First-principles data

Calculations on ordered Ga₂S₂Te₀.₂₅Se₀.₇₅ in Pmm2, No. 25 with PET-OMat-S (machine-learned potential) yield a bulk modulus B of 26 GPa. With MACE-MPA-0 (machine-learned potential), we obtain for Na2AgAuTe2 in P-6m2 a bulk modulus B of 30 GPa. Calculations on Sr₂IrN₂ in I4/mmm, No. 139 with PBEsol yield a bulk modulus B of 78 GPa. With MACE-MPA-0 (machine-learned potential), we obtain for RhNi₄ in I4/mmm, No. 139 a bulk modulus B of 220 GPa.